First-principles data

| formula | symmetry | case | method | result | observed |
|---|---|---|---|---|---|
| ZnTlCsSiTe₄ | C2/c, No. 15 | (010)-oriented surface | DFT (r2SCAN) | ionization energy 5.42 eV | - |
| bismuth telluride | P3̄m1, No. 164 | - | vdW-DF-cx | formation energy from the elements -0.21 eV atom⁻¹ | Bi2Te3 (hexagonal, R-3m): formation enthalpy -78.7 kJ/mol (298 K) |